O6 Sb2 Zn1 [No. 136], Pr-for-Zn substitution / r²SCAN with HSE06 band edges (remark: 4f levels left out) / charge-state transition level (0/+) referenced to the VBM 2.74 eV / charge-state transition level (0/+) under the CBM 0.02 eV
BeZnSn2As4 [I-4], Li on Be's site / DFT-HSE06 / charge-state transition level (−/0) referenced to the VBM 0.03 eV / charge-state transition level (−/0) under the CBM 1.12 eV
theta-Al2O3 [No. 12], Mg-for-Al substitution neighboring a vacant O site / DFT-r2SCAN / charge-state transition level (−/+) referenced to the VBM 2.88 eV
cristobalite-type GeO2 [No. 92], As-for-Ge substitution / r²SCAN with HSE06 band edges / charge-state transition level (−/+) referenced to the VBM 3.97 eV / charge-state transition level (−/+) under the CBM 1.48 eV
CuAu-ordered CuAlS2, vacant S site / DFT-HSE06 / charge-state transition level (0/2+) referenced to the VBM 0.39 eV / charge-state transition level (0/2+) under the CBM 2.37 eV / charge-state transition level (−/0) referenced to the VBM 1.72 eV / charge-state transition level (−/0) under the CBM 1.03 eV
As2 Se3 [No. 2], F-for-Se substitution, Wyckoff position 2i (0.32, 0.78, 0.89) / r²SCAN+rVV10 with HSE06 band edges / charge-state transition level (−/+) referenced to the VBM 0.69 eV / charge-state transition level (−/+) under the CBM 1.21 eV
Cd1 Cu2 Se3 Si1 Te1 [No. 8], interstitial H atom / DFT-HSE06 / charge-state transition level (−/+) referenced to the VBM 0.69 eV / charge-state transition level (−/+) under the CBM 0.68 eV
Cu2 Rb1 S4 V1 [No. 40], Mg-for-Cu substitution, position 4a, x/a = 0, y/b = 0, z/c = 0.26 / r²SCAN with HSE06 band edges / charge-state transition level (0/+) referenced to the VBM 1.03 eV / charge-state transition level (0/+) under the CBM 1.12 eV